Simulation summary

r2SCAN+rVV10 predicts that tetragonal BeZnGe2As4 (#121) has an elongation of the equilibrium shape of 1.02, a flatness of the equilibrium shape of 1, a share of the equilibrium shape on its main form of face of 48 %, a mean surface energy of the equilibrium shape of 0.971 J/m², a formation energy of a 5 nm particle of -0.056 eV per atom and a sphericity of the equilibrium shape of 0.95.
r²SCAN gives cubic HfTaC (#216) an elongation of the equilibrium shape of 1, a flatness of the equilibrium shape of 1, a share of the equilibrium shape on its main form of face of 75 %, a mean surface energy of the equilibrium shape of 2.129 J/m², a formation energy of a 5 nm particle of -0.343 eV per atom and a sphericity of the equilibrium shape of 0.89.
r²SCAN predicts that hexagonal DyGa2 (#191) has an elongation of the equilibrium shape of 1, a flatness of the equilibrium shape of 1.09, a mean surface energy of the equilibrium shape of 1.19 J/m², a formation energy of a 5 nm particle of -0.571 eV per atom, a sphericity of the equilibrium shape of 0.92 and a share of the equilibrium shape on {0001} of 0.0 %.
r2SCAN+rVV10 predicts that tetragonal BeSnSb2 (#122) has an elongation of the equilibrium shape of 1, a flatness of the equilibrium shape of 1.03, a mean surface energy of the equilibrium shape of 0.82 J/m², a formation energy of a 5 nm particle of 0.151 eV per atom and a sphericity of the equilibrium shape of 0.97.
r²SCAN predicts that monoclinic Ti4CN (#14) has an elongation of the equilibrium shape of 1.07, a flatness of the equilibrium shape of 1.001, a mean surface energy of the equilibrium shape of 2.63 J/m², a formation energy of a 5 nm particle of -0.847 eV per atom and a sphericity of the equilibrium shape of 0.95.
r2SCAN+rVV10 predicts that orthorhombic MgB4 (#62) has an elongation of the equilibrium shape of 1.001, a flatness of the equilibrium shape of 1.24, a share of the equilibrium shape on its main form of face of 31 %, a mean surface energy of the equilibrium shape of 2.31 J/m², a formation energy of a 5 nm particle of -0.018 eV per atom and a sphericity of the equilibrium shape of 0.95.
r²SCAN gives tetragonal ScRuZn2 (#139) an elongation of the equilibrium shape of 1.02, a flatness of the equilibrium shape of 1, a mean surface energy of the equilibrium shape of 1.71 J/m², a formation energy of a 5 nm particle of -0.237 eV per atom and a sphericity of the equilibrium shape of 0.95.
r²SCAN predicts that hexagonal Ca3InN3 (#176) has an elongation of the equilibrium shape of 1, a flatness of the equilibrium shape of 1.45, a share of the equilibrium shape on its main form of face of 41 %, a mean surface energy of the equilibrium shape of 0.88 J/m², a formation energy of a 5 nm particle of -0.607 eV per atom and a sphericity of the equilibrium shape of 0.88.
r²SCAN gives hexagonal Y4MgN3 (#194) an elongation of the equilibrium shape of 1 and a flatness of the equilibrium shape of 1.27.
optB86b-vdW predicts that orthorhombic SnO (#64) has an elongation of the equilibrium shape of 1.03, a flatness of the equilibrium shape of 1.55, a share of the equilibrium shape on its main form of face of 38 %, a mean surface energy of the equilibrium shape of 0.29 J/m², a formation energy of a 5 nm particle of -1.247 eV per atom and a sphericity of the equilibrium shape of 0.87.
r²SCAN predicts that monoclinic La3Re2O10 (#12) (remark: with most of the surface rearranged) has an elongation of the equilibrium shape of 1.17, a flatness of the equilibrium shape of 1.364, a share of the equilibrium shape on its main form of face of 38 %, a mean surface energy of the equilibrium shape of 0.79 J/m², a formation energy of a 5 nm particle of -2.769 eV per atom and a sphericity of the equilibrium shape of 0.91.
r2SCAN+rVV10 gives monoclinic V5Te8 (#12) an elongation of the equilibrium shape of 1.43, a flatness of the equilibrium shape of 2.08, a share of the equilibrium shape on its main form of face of 55 %, a mean surface energy of the equilibrium shape of 0.33 J/m² and a formation energy of a 5 nm particle of -0.340 eV per atom.
r2SCAN+rVV10 gives La2Ag2Sn3 (Cmcm) an elongation of the equilibrium shape of 1.06, a flatness of the equilibrium shape of 1.04, a share of the equilibrium shape on its main form of face of 30 %, a mean surface energy of the equilibrium shape of 1.03 J/m², a formation energy of a 5 nm particle of -0.464 eV per atom and a sphericity of the equilibrium shape of 0.96.
r²SCAN gives orthorhombic Th2Ir4Ga3 (#64) an elongation of the equilibrium shape of 1.1, a flatness of the equilibrium shape of 1.03, a share of the equilibrium shape on its main form of face of 25 %, a mean surface energy of the equilibrium shape of 1.573 J/m², a formation energy of a 5 nm particle of -0.655 eV per atom and a sphericity of the equilibrium shape of 0.97.
r²SCAN predicts that hexagonal Ti3GaC2 (#194) has an elongation of the equilibrium shape of 1.14, a flatness of the equilibrium shape of 1, a share of the equilibrium shape on its main form of face of 43.6 %, a mean surface energy of the equilibrium shape of 2.27 J/m², a formation energy of a 5 nm particle of -0.693 eV per atom and a sphericity of the equilibrium shape of 0.91.
r²SCAN predicts that CuCrZrS4 (Imma) has an elongation of the equilibrium shape of 1.07, a flatness of the equilibrium shape of 1.09, a share of the equilibrium shape on its main form of face of 45 %, a mean surface energy of the equilibrium shape of 0.67 J/m², a formation energy of a 5 nm particle of -1.137 eV per atom and a sphericity of the equilibrium shape of 0.89.
r2SCAN+rVV10 gives rhombohedral NaYSe2 (#166) an elongation of the equilibrium shape of 1, a flatness of the equilibrium shape of 1.172, a share of the equilibrium shape on its main form of face of 81 %, a mean surface energy of the equilibrium shape of 0.56 J/m², a formation energy of a 5 nm particle of -1.869 eV per atom and a sphericity of the equilibrium shape of 0.84.
r2SCAN+rVV10 predicts that tetragonal KNaNdNbO5 (#129) has an elongation of the equilibrium shape of 1, a flatness of the equilibrium shape of 1.12, a share of the equilibrium shape on its main form of face of 53 %, a mean surface energy of the equilibrium shape of 0.81 J/m², a formation energy of a 5 nm particle of -2.843 eV per atom and a sphericity of the equilibrium shape of 0.93.
r²SCAN gives tetragonal Hf2NbSi2 (#127) an elongation of the equilibrium shape of 1, a flatness of the equilibrium shape of 1.02, a mean surface energy of the equilibrium shape of 2.338 J/m², a formation energy of a 5 nm particle of -0.548 eV per atom and a sphericity of the equilibrium shape of 0.96.
r²SCAN predicts that Hf2PbC MAX phase has an elongation of the equilibrium shape of 1, a flatness of the equilibrium shape of 1.012, a share of the equilibrium shape on its main form of face of 39 %, a mean surface energy of the equilibrium shape of 1.60 J/m², a formation energy of a 5 nm particle of -0.496 eV per atom and a sphericity of the equilibrium shape of 0.94.
r²SCAN gives Zr3ZnO (Cmcm) an elongation of the equilibrium shape of 1.05, a flatness of the equilibrium shape of 1.09, a share of the equilibrium shape on its main form of face of 24 %, a mean surface energy of the equilibrium shape of 1.76 J/m², a formation energy of a 5 nm particle of -1.099 eV per atom and a sphericity of the equilibrium shape of 0.96.
r2SCAN+rVV10 gives tetragonal La2Sc2O (#123) an elongation of the equilibrium shape of 1.04, a flatness of the equilibrium shape of 1, a share of the equilibrium shape on its main form of face of 23 %, a mean surface energy of the equilibrium shape of 1.35 J/m², a formation energy of a 5 nm particle of -1.060 eV per atom and a sphericity of the equilibrium shape of 0.96.
r2SCAN+rVV10 gives Tl2CeAg2Te4 (C2/m) an elongation of the equilibrium shape of 1.14, a flatness of the equilibrium shape of 1.625, a share of the equilibrium shape on its main form of face of 34 %, a mean surface energy of the equilibrium shape of 0.40 J/m², a formation energy of a 5 nm particle of -0.560 eV per atom and a sphericity of the equilibrium shape of 0.87.
r2SCAN+rVV10 gives tetragonal Sc4SnTe3 (#139) an elongation of the equilibrium shape of 1.04, a flatness of the equilibrium shape of 1, a mean surface energy of the equilibrium shape of 0.64 J/m², a formation energy of a 5 nm particle of -1.050 eV per atom and a sphericity of the equilibrium shape of 0.83.
r2SCAN+rVV10 predicts that tetragonal ordered Mg0.5Zn0.5S (#115) has an elongation of the equilibrium shape of 1, a flatness of the equilibrium shape of 1.02, a share of the equilibrium shape on its main form of face of 65 %, a mean surface energy of the equilibrium shape of 0.72 J/m², a formation energy of a 5 nm particle of -1.166 eV per atom and a sphericity of the equilibrium shape of 0.91.
r²SCAN predicts that MgCoNi (Amm2) has an elongation of the equilibrium shape of 1.05, a flatness of the equilibrium shape of 1.02, a mean surface energy of the equilibrium shape of 1.72 J/m², a formation energy of a 5 nm particle of 0.105 eV per atom and a sphericity of the equilibrium shape of 0.96.
r2SCAN+rVV10 gives orthorhombic Ag2S (#63) (remark: with most of the surface rearranged) an elongation of the equilibrium shape of 1.14, a flatness of the equilibrium shape of 1.04, a share of the equilibrium shape on its main form of face of 37 %, a mean surface energy of the equilibrium shape of 0.54 J/m², a formation energy of a 5 nm particle of -0.025 eV per atom and a sphericity of the equilibrium shape of 0.91.
r2SCAN+D4 predicts that orthorhombic TiS5 (#63) has an elongation of the equilibrium shape of 1.35, a flatness of the equilibrium shape of 2.26, a share of the equilibrium shape on its main form of face of 52 %, a mean surface energy of the equilibrium shape of 0.23 J/m², a formation energy of a 5 nm particle of -0.622 eV per atom and a sphericity of the equilibrium shape of 0.77.
r2SCAN+rVV10 predicts that CaSb2 (C2/m) has an elongation of the equilibrium shape of 1.27, a flatness of the equilibrium shape of 1.168, a share of the equilibrium shape on its main form of face of 32 %, a mean surface energy of the equilibrium shape of 0.46 J/m², a formation energy of a 5 nm particle of -0.512 eV per atom and a sphericity of the equilibrium shape of 0.90.
r²SCAN predicts that tetragonal Zr4Si3Sb5 (#115) has an elongation of the equilibrium shape of 1, a flatness of the equilibrium shape of 1.327, a share of the equilibrium shape on its main form of face of 32 %, a mean surface energy of the equilibrium shape of 1.06 J/m², a formation energy of a 5 nm particle of -0.441 eV per atom and a sphericity of the equilibrium shape of 0.93.
r²SCAN predicts that zircon-type ThGeO4 has an elongation of the equilibrium shape of 1.56, a flatness of the equilibrium shape of 1, a share of the equilibrium shape on its main form of face of 58 %, a mean surface energy of the equilibrium shape of 1.035 J/m², a formation energy of a 5 nm particle of -2.877 eV per atom and a sphericity of the equilibrium shape of 0.86.
r2SCAN+rVV10 gives Na3Sr4Al5 (P63/mmc) (remark: with most of the surface rearranged) an elongation of the equilibrium shape of 1, a flatness of the equilibrium shape of 1.92, a share of the equilibrium shape on its main form of face of 48 %, a mean surface energy of the equilibrium shape of 0.44 J/m², a formation energy of a 5 nm particle of -0.022 eV per atom and a sphericity of the equilibrium shape of 0.85.